First-principles data

KCuO2 (potassium copper oxide) (Cmcm) was studied in HSE06, where its computed least direct gap equals 3.40 eV, its density equals 3.18 g/cm³ and its energy above competing phases equals -53 meV/atom. CaAl2C2 (P-3m1) was studied in HSE06, where its computed least direct gap equals 2.77 eV. foordite Nb2SnO6 was studied in HSE06, where its computed least direct gap equals 2.63 eV. Within HSE06, NaNH2 (Amm2) is found to have a computed least direct gap of 4.14 eV. Within r²SCAN+rVV10, GaNaSeS (Ima2) is found to have a computed least direct gap of 2.64 eV. PbI2 (C2/m) was studied in HSE06, where its computed least direct gap equals 2.97 eV. Experimentally, PbI2 (hexagonal, P-3m1) has a band gap of 2.3 eV (300 K, direct). Within HSE06, In3AsTe3 (Pmm2) is found to have a computed least direct gap of 0.50 eV, a density of 5.52 g/cm³ and an energy above competing phases of 7 meV/atom. HgBeF2 (mercury beryllium fluoride) (Fd-3m) was studied in HSE06+D3, where its computed least direct gap equals 2.75 eV and its density equals 7.90 g/cm³. SbBO3 (P21) was studied in HSE06, where its computed least direct gap equals 4.98 eV. Within r²SCAN+rVV10, NaI (sodium iodide) (P63/mmc) is found to have a computed least direct gap of 4.41 eV. When NaI (Fm-3m) is measured, the band gap is 5.9 eV (300 K, Tl-activated scintillator). Within HSE06, ordered NaCd0.5Zn0.5P (Pmmn) is found to have a computed least direct gap of 1.26 eV, a density of 3.64 g/cm³ and an energy above competing phases of 38 meV/atom. Within r²SCAN+rVV10, Fr2NaAlI6 (francium sodium aluminum iodide) (Fm-3m) is found to have a computed least direct gap of 1.62 eV. AgCN (R3m) was studied in r2SCAN, where its computed least direct gap equals 3.86 eV. Cs2Sn2BrCl5 (Pc) was studied in HSE06, where its computed least direct gap equals 3.31 eV and its computed band gap with spin-orbit coupling equals 3.27 eV. Within HSE06, YTiO3Cl (C2/m) is found to have a computed least direct gap of 4.95 eV. AgSCN (C2/m) was studied in HSE06, where its computed least direct gap equals 3.80 eV. Within HSE06, hexagonal Rb2GeF6 (P63mc) is found to have a computed least direct gap of 8.73 eV. pyrite-type RuS2 was studied in HSE06, where its computed least direct gap equals 2.12 eV. Measurements on it find a smallest direct gap of 1.85 eV. Ag3AuS2 (silver gold sulfide) (I4132) was studied in HSE06, where its computed least direct gap equals 1.15 eV and its computed band gap with spin-orbit coupling equals 1.17 eV. ZrOSe (P4/nmm) was studied in r²SCAN+rVV10, where its computed least direct gap equals 0.96 eV. Within HSE06, RbIBr2 (P21/m) is found to have a computed least direct gap of 2.80 eV. PtGeTe (Pca21) was studied in HSE06, where its computed least direct gap equals 0.82 eV. Within HSE06, PbTe (lead telluride) (R-3m) is found to have a computed least direct gap of 0.87 eV. Measurements on PbTe (rocksalt, Fm-3m) find a smallest direct gap of 0.32 eV (300 K). Nb2Pd3Se8 (niobium palladium selenide) (Pbam) was studied in HSE06, where its computed least direct gap equals 1.08 eV.